Computed values

compound; space group; system; method; remark; formation energy [eV]
Sc₂IrCu; P4/mmm; V_Ir⁰ center, 32-atom cell, μ_i = μ_i(pure element); HSE06 hybrid DFT; doubtful: it includes the strain energy of another functional's geometry; 2.9
Ba₂Sc₂O₅; Ima2; V_O⁰ center (6-fold site), 36-atom cell, μ_i = μ_i(pure element); DFT (PBEsol); -; 6.4
SrLaAs2O8; I-4; neutral Sr interstitial, 24-atom cell, from the pure elements; mBEEF; doubtful: it includes the strain energy of another functional's geometry; -4.6
Cu₂ZnGeS₂Se₂; Fmm2; V_S⁰ center, 32-atom cell, μ_i = μ_i(pure element); DFT (PBEsol); -; 2.3
Hf₂TiNbSi₈; Pm; Hf_Si⁰ center (site 1 of 8), 24-atom cell, μ_i = μ_i(pure element); r2SCAN meta-GGA; -; 1.5
Ga₅AlAs₂Sb₄; Pmm2; As_Ga⁰ center (site 1 of 5), 24-atom cell, μ_i = μ_i(pure element); r²SCAN+D3(BJ); -; 1.9
B₃N₂As; P3m1; Nᵢ⁰ center, 48-atom cell, μ_i = μ_i(pure element); HSE06 hybrid DFT; doubtful: it includes the strain energy of another functional's geometry; 2.0
Zr₅Si₄; P6₃/mcm; V_Si⁰ center (8-fold site), supercell of 36 atoms, under silicon-rich conditions; BEEF-vdW; doubtful: it includes the strain energy of another functional's geometry; 1.0
ordered Sn₀.₀₆₂₅Si₀.₉₃₇₅; Cm; Sn_Si⁰ center (site 4 of 15), supercell of 48 atoms, under tin-rich conditions; DFT (PBEsol); -; 0.5
LaY3Ni8; Cm; neutral Ni vacancy (site 1 of 4), 36-atom cell, from the pure elements; r²SCAN+rVV10; -; 1.6
Hf4C3S; R-3m; neutral O interstitial, 32-atom cell, from the pure elements; optPBE-vdW; doubtful: it includes the strain energy of another functional's geometry; -0.8
LiPtIn₂; Fm-3m; V_Li⁰ center, 32-atom cell, μ_i = μ_i(pure element); r2SCAN meta-GGA; doubtful; 0.4